1. SiO2(101) (α-cristobalite, single SiOH: 4.9 nm⁻²), V atom (in C9H22O4V; bonded to 4 O, and to O of the surface) of the adsorbed product of the step O-H* + VO(OiPr)3 → O-V(OH)(OiPr)3*, at a coverage of 0.61/nm²: r2SCAN ΔSCF on r2SCAN+rVV10 geometries (remark: its lab check passed, but had no case like this; its calibration, in a metal, may not carry over; the product may have lower forms; less sure for a transition metal in a compound) V 2p3/2 core-level binding energy (CLBE, from the surface's pre-adsorption vacuum level, aligned to one measured peak) 523.23 eV